Simulation summary

Task: estimate the r²SCAN result for Li2NiRhO4 (space group P2/m, no. 10).
Answer: ΔE_f -1.50 eV per atom

Task: estimate the r²SCAN result for K2CoMnO4 (space group I-4, no. 82).
Answer: magnetic moment per atom 0.00 μB/atom

Q: What does r²SCAN give for LiFe(PO4)F (space group P-1)?
A: The magnetic moment per atom is 0.00 μB/atom.

Task: estimate the r²SCAN0 result for cubic perovskite RbBeF3.
Answer: ΔE_f -3.02 eV per atom

Q: What does r²SCAN+U give for VOF2 (space group Cc)?
A: The ΔE_f is -2.88 eV per atom.

Q: What does r²SCAN+rVV10 give for CoF2 (cobaltous fluoride) (space group P-3m1, no. 164)?
A: The calculated density is 4.55 g/cc, the ΔE vs. competing phases is 95 meV/atom and the cohesive energy per atom is 4.42 eV per atom.
Measurements on CoF2 (P42/mnm) find a density of 4.46 g/cm³ (298 K) and a cohesive energy of 4.37 eV per atom (heats of formation).

Q: What does r²SCAN give for InAlAs2 (space group R3m)?
A: The volume is 25.6 Å3/atom.

Task: estimate the r²SCAN result for Na2ZnH4 (space group I-4, no. 82).
Answer: volume 15.5 Å3/atom